- Mo6SbAs [Pm-3]: RPA@r2SCAN energy relative to the composition-weighted average of Mo3As and Mo3Sb in their Pm-3n forms 16.47 meV/atom